Compound  Symmetry  Case  Method  Remark  Result  measured
Y2RuAlO6 (yttrium ruthenium aluminum oxide)  Fm-3m  -  LAK  -  density of states N(E) averaged over approximately EF ± 0.2 eV 0.274 states/eV per atom; near-EF spin polarization -99.51 %; maximum local spin moment 0.767 μB  -
MoSSe  P-6m2  -  PBE+D3(BJ)  -  lattice constant a 3.210 Å; c-axis length 12.40 Å; ρ_calc 6.212 g/cm^3; mean nearest-neighbour distance 2.464 Å  -
LaBiLu2O6  Pm  -  PW91  doubtful  average electron effective mass 1.78 m₀  -
Mg2SnTiO6 (magnesium tin titanium oxide)  P4/mmm  -  DFT (PBEsol)  -  volume 11.9 Å^3/atom  -
InGa2PSb2  I-4m2  -  DFT (PBEsol)  -  Voigt–Reuss–Hill shear modulus 27.76 GPa; polycrystalline Young's modulus (Hill) 71.27 GPa; elastic stiffness constant C11 93.98 GPa; elastic stiffness constant C12 28.94 GPa; elastic stiffness constant C13 41.23 GPa; elastic stiffness constant C33 83.80 GPa  -
ThFe2 intermetallic  Fd-3m  under 3 GPa  DFT (r2SCAN)  -  density of states N(E) averaged over approximately EF ± 0.2 eV 1.108 states/eV per atom; near-EF spin polarization -35.34 %; maximum local spin moment 2.448 μB  -
VRuS4  P21/c  at 5 GPa  DFT (PBEsol)  -  magnetic moment 0.50 Bohr magnetons per atom  -
Ba3SnTi2O9  P4/mmm  -1% biaxial strain in the (100) plane  r2SCAN+D3(BJ)-ATM  -  E(ε) − E(0) 2.925 meV atom⁻¹; mean biaxial stress (tension positive) -3.659 GPa  -
SnCdSe2 (tin cadmium selenide)  -  two-dimensional crystal, ε = +3% along the shortest lattice translation, zero transverse strain  HSE06@PBE  -  calculated minimum direct band gap 2.129 eV  -
GeSiO4  Cmmm  on the lattice of SnSiO4  rigid-ion Morse (force field)  -  min. optical phonon freq. at Γ (imag. as negative) -229.2 cm⁻¹  -
cinnabar-type HgTe  -  under biaxial strain of +0.5% in the (0001) plane  DFT (PBE)  -  calculated band-gap energy 0.68 eV  unstrained HgTe (zincblende, F-43m): band gap 0.0 eV (298 K, zero-gap, direct)
L21 Ni2MnSn  -  under biaxial strain of +1.6% in the (111) plane  DFT (PBEsol)  -  density of states N(E) averaged over approximately EF ± 0.2 eV 0.654 states/eV per atom; average Fermi velocity 4.384 10⁵ m/s; near-EF spin polarization -27.44 %; maximum local spin moment 3.404 μB; E(ε) − E(0) 6.203 meV atom⁻¹; mean biaxial stress (tension positive) 4.855 GPa  -
WSSe  -  two-dimensional crystal, biaxially strained in plane by -1.6%  GFN1-xTB (tight binding)  -  min. optical phonon freq. at Γ (imag. as negative) 215.6 cm⁻¹  -
GaInAsSb  Pmm2  -  PET-OMat-S (machine-learned potential)  -  volume 29.9 Å^3/atom  -
ZrSnS3Se  P3m1  at 6 GPa  DFT-LDA  -  volume 20.1 Å^3/atom  -
In2GaAlS6 (indium gallium aluminum sulfide)  Cm  -  DFT (PBEsol)  -  heat of formation -0.69 eV per atom  -
ZnSiO3  Imm2  -  DFT (r2SCAN)  -  heat of formation -2.29 eV per atom  ZnSiO3 (phase not stated): formation enthalpy -1260 kJ/mol, or -2.612 eV/atom (298 K)
SnMoS3Se  P3m1  -  PBE+D3(BJ)  -  heat of formation -0.45 eV per atom  -
K2AuAlI6  P4/mmm  at 4 GPa  WC  -  volume 33.5 Å^3/atom  -
BeCd2ZnSe4 (beryllium cadmium zinc selenide)  Pm  -  DFT (PBEsol)  -  hole effective mass mh* harmonically averaged over directions 0.266 m₀  -
WRu4Ir intermetallic  Amm2  -1.2% strain applied along the [100] axis  PET-OMat-S (machine-learned potential)  -  volume 14.2 Å^3/atom  -
FeCo2Ni  C2/m  -  PET-OMat-S (machine-learned potential)  -  volume 11.1 Å^3/atom  -
Mg2ZrSnO6  P4/mmm  -  WC  -  calculated minimum direct band gap 1.018 eV  -
MnFe2Pd4Pt5 intermetallic  Pmm2  constrained to the MnFe2Pd4Ni5 lattice  DFT-LDA  -  magnetic moment 1.02 Bohr magnetons per atom  -